Task: estimate the rev-vdW-DF2//r2SCAN+rVV10 result for W(CO)6 adsorbed on Cl-terminated Si(111), with one Cl on each top Si atom (molecular adsorption, coverage 0.87 nm⁻²) (remark: not checked against measurements).
Answer: adsorption energy, negative when adsorption is favourable -0.28 eV

Task: estimate the rev-vdW-DF2//r2SCAN+rVV10 result for RuCp2 adsorbed on GaN(10-10), with one F on each top Ga and one H on each top N (coverage 1.01 per nm², intact) (remark: not checked against measurements; the gap nearly closes, so it's sensitive to the cell and method).
Answer: adsorption energy, negative when adsorption is favourable -0.48 eV

Task: estimate the optB88-vdW//rev-vdW-DF2 result for HCl on Cl-precovered (7.2 Cl/nm²) Ru/Si-terminated CsCl-type RuSi(110) (0.97 nm² surface supercell) (remark: the same calculation in rev-vdW-DF2 missed its lab check on clean surfaces; an adsorbed state may be short-lived).
Answer: surface binding energy of the adsorbate, Eb (negative if bound) -0.39 eV

Q: What does RPBE//rev-vdW-DF2 give for Al(N(CH3)2)3 adsorbed on Al-terminated RuAl(100) precovered with 14.9 Al per nm² (1.61 nm² surface supercell) (remark: the same calculation in rev-vdW-DF2 missed its lab check on clean surfaces; the surface itself rearranges; the layer is metastable)?
A: The surface binding energy of the adsorbate, Eb (negative if bound) is -0.78 eV and the ΔE_ads relative to the clean surface (positive = weaker adsorption) is 0.37 eV.